DFT results

Q: What does r2SCAN+D3(BJ) give for C$_{27}$H$_{22}$N$_{2}$O in P-1 (pressure: 3 GPa) (remark: doubtful: the cell isn't fully relaxed)?
A: The hole effective mass (harmonic mean over directions) is 1.982 m_0.

Task: estimate the GLLB-SC result for C$_{4}$H$_{5}$N$_{3}$O$_{2}$ in P1 (pressure: 6 GPa).
Answer: hole effective mass (harmonic mean over directions) 1.610 m_0

Task: estimate the AM05 result for MgLi2SiTe4 in No. 121 (remark: doubtful).
Answer: hole effective mass (harmonic mean over directions) 1.003 m_0

Q: What does mBJ give for orthorhombic ZnGeN2 in Pna21 (+2% uniaxial strain along [001])?
A: The hole effective mass (harmonic mean over directions) is 0.735 m_0.

Task: estimate the TM result for PtNiO$_{4}$ in P-3m1 (-1% strain applied along the [0001] axis) (remark: doubtful: the gap is so narrow that the bands may be inverted).
Answer: hole effective mass (harmonic mean over directions) 2.416 m_0

Q: What does LAK give for GaInO$_{3}$ in Cmc2$_{1}$ (+2% equibiaxial strain in (010))?
A: The hole effective mass (harmonic mean over directions) is 1.713 m_0.

Q: What does vdW-DF-cx give for LiNCO in R3m (remark: doubtful)?
A: The hole effective mass (harmonic mean over directions) is 2.041 m_0.

Task: estimate the r²SCAN result for Al$_{2}$InP$_{2}$Sb in Imm2.
Answer: hole effective mass (harmonic mean over directions) 0.326 m_0

Q: What does r2SCAN+D3(BJ) give for C$_{7}$H$_{8}$O$_{2}$Te in P-1 (pressure: 1 GPa) (remark: doubtful)?
A: The hole effective mass (harmonic mean over directions) is 1.633 m_0.

Task: estimate the r²SCAN result for InY$_{3}$S$_{6}$ in Cmc2$_{1}$ (-2.25% strain applied along the [100] axis).
Answer: hole effective mass (harmonic mean over directions) 0.626 m_0, elastic strain energy 4.702 meV atom⁻¹ and uniaxial stress (+ tensile, − compressive) -2.801 GPa

Q: What does r2SCAN+D3(BJ) give for C$_{2}$H$_{4}$N$_{4}$ in P2$_{1}$/c (pressure: 1 GPa) (remark: doubtful)?
A: The hole effective mass (harmonic mean over directions) is 5.312 m_0.

Q: What does AM05 give for Ga$_{2}$SSe$_{2}$ in C2/m (fixed Sc$_{2}$SSe$_{2}$ cell) (remark: doubtful)?
A: The hole effective mass (harmonic mean over directions) is 0.565 m_0.

Task: estimate the MGGAC result for BaSiBr$_{6}$ in Fm-3m (remark: doubtful).
Answer: hole effective mass (harmonic mean over directions) 2.344 m_0

Task: estimate the r²SCAN result for Lu2SSe2 in C2.
Answer: hole effective mass (harmonic mean over directions) 0.388 m_0 and configurational energy (Immm ordering taken as zero) -3.798 meV atom⁻¹

Task: estimate the vdW-DF-cx result for Hf$_{2}$PbBaO$_{6}$ in Pmm2 (remark: doubtful).
Answer: hole effective mass (harmonic mean over directions) 1.570 m_0

Task: estimate the TPSS result for SnPbMg$_{2}$S$_{4}$ in P2/m.
Answer: hole effective mass (harmonic mean over directions) 0.343 m_0

Q: What does GLLB-SC give for ZrSnSe2S2 in P-4 (+2.4% biaxial strain in the (110) plane, other dimensions held) (remark: doubtful)?
A: The hole effective mass (harmonic mean over directions) is 2.858 m_0.

Task: estimate the r2SCAN+rVV10 result for Cu$_{3}$K$_{2}$RbP$_{2}$ in R-3m (+1.5% strain applied along the [11-20] axis).
Answer: hole effective mass (harmonic mean over directions) 0.743 m_0, elastic strain energy 0.539 meV atom⁻¹ and uniaxial stress (+ tensile, − compressive) 0.496 GPa

Task: estimate the r²SCAN result for Y2O2Te in I4/mmm (+2% biaxial strain in the (110) plane).
Answer: hole effective mass (harmonic mean over directions) 0.445 m_0, elastic strain energy 8.127 meV atom⁻¹ and average of the two in-plane principal stresses (tension taken as positive) 3.286 GPa

Q: What does LDA give for YLuSc2O6 in P-3m1 (remark: doubtful)?
A: The hole effective mass (harmonic mean over directions) is 0.904 m_0.

Task: estimate the r²SCAN result for MgPbS$_{2}$ in I-42d.
Answer: hole effective mass (harmonic mean over directions) 0.769 m_0

Q: What does TASK give for selenium trioxide in P-42$_{1}$c (pressure: 4 GPa) (remark: doubtful)?
A: The hole effective mass (harmonic mean over directions) is 6.636 m_0.

Q: What does r²SCAN give for ZnPb$_{3}$S$_{4}$ in P4/mmm?
A: The hole effective mass (harmonic mean over directions) is 0.167 m_0.

Task: estimate the TM result for PbCd3S4 in Pm (+2.25% biaxial strain in the (001) plane) (remark: doubtful: it relaxed to a cell whose proportions differ from the given one's by over 8%).
Answer: hole effective mass (harmonic mean over directions) 0.958 m_0, elastic strain energy 5.626 meV atom⁻¹ and average of the two in-plane principal stresses (tension taken as positive) 1.617 GPa

Q: What does mBJ give for tarbuttite (HZn$_{2}$PO$_{5}$) (remark: doubtful)?
A: The hole effective mass (harmonic mean over directions) is 4.187 m_0.

Task: estimate the PBEsol result for ZnSr$_{2}$PAs in Cmc2$_{1}$ (pressure: 4 GPa).
Answer: hole effective mass (harmonic mean over directions) 0.299 m_0 and median optical transition energy 3.421 eV

Q: What does PBEsol+D3(BJ) give for C$_{2}$ClNO in P-1 (pressure: 0.5 GPa) (remark: doubtful)?
A: The hole effective mass (harmonic mean over directions) is 3.432 m_0.

Q: What does r²SCAN give for Na3Ba3As2Bi in P-62m (at 1.5 GPa)?
A: The hole effective mass (harmonic mean over directions) is 0.308 m_0.

Task: estimate the SCAN+rVV10 result for cesium niobate in P4mm (remark: doubtful).
Answer: hole effective mass (harmonic mean over directions) 1.573 m_0

Task: estimate the r²SCAN result for GaSrSiH in P3m1 (-1.2% equibiaxial strain in (10-10)) (remark: doubtful).
Answer: hole effective mass (harmonic mean over directions) 0.930 m_0

Q: What does PBEsol give for AuAgRb$_{2}$Cs$_{2}$P$_{2}$ in C2 (+2.4% shear, axes [010] and [100])?
A: The hole effective mass (harmonic mean over directions) is 1.801 m_0, the elastic strain energy is 0.185 meV atom⁻¹ and the shear component of the stress tensor is 0.077 GPa.

Q: What does rMS-RPBEl give for RuFeP4 in P2/m (+1% biaxial strain in the (001) plane) (remark: doubtful)?
A: The hole effective mass (harmonic mean over directions) is 0.676 m_0.